First-principles data

When GaNiFeV (I-4m2) is calculated with r2SCAN, the largest spin moment within a sphere is 2.10 μB.
We ran r2SCAN on Ta3NiC (Cmcm) and found that its states at the Fermi level per eV per atom of its element (Ta 5d) is 0.78, its states at the Fermi level per eV per atom of its element (Ni 3d) is 0.78 and its states at the Fermi level per eV per atom of its element (C 2p) is 0.068.
We ran r2SCAN+rVV10 on MnAs2Se4 (C2/m) and found that its computed least direct gap is 0.76 eV.
We ran r2SCAN on HfZrTiNi3PdAs4 (Pm) and found that its states at the Fermi level is 0.18 per eV per atom.
We ran r2SCAN+U on La2ScVO6 (P21/c) and found that its electron density of states mass is 3.4 m_e, its effective density of conduction states at 300 K is 1.6e+20 per cm³, its distance to the next conduction band of its spin is 0.91 eV, its hole mass is 15 m_e, its hole density of states mass is 17 m_e and its effective density of valence states at 300 K is 1.8e+21 per cm³.
We ran r2SCAN+rVV10 on CsTlIn2Br8 (I-4) and found that its electrons per atom (filled shells, Cs 5p) is 6.0, its band centre from the valence band top (filled shells, Cs 5p) is -6.23 eV, its electrons per atom (filled shells, Tl 6s) is 2.0, its band centre from the valence band top (filled shells, Tl 6s) is -2.93 eV, its electrons per atom (filled shells, Tl 6p) is 0.7 and its electrons per atom (filled shells, In 5s) is 0.9.
We ran r2SCAN+rVV10 shifted to the HSE06 gap on HfAg3TlTe4 (P-43m) and found that its refractive index at long wavelengths is 2.68, its electronic permittivity is 7.19, its refractive index at 589 nm is 3.01, its onset of direct absorption at 1 per μm is 2.78 eV, its computed onset above band gap is 0.43 eV and its onset of direct absorption at 10 per μm is 3.04 eV.
We ran r2SCAN on Rh2LaB2 (Fddd) and found that its bulk modulus is 171 GPa.